BaSrIr2Rh4In8 in P2/m by vdW-DF2 (remark: doubtful: it includes the strain energy of another functional's geometry) → energy of mixing from BaIrRh2In4 and SrIrRh2In4 in the R-3m structure 1.683 meV/atom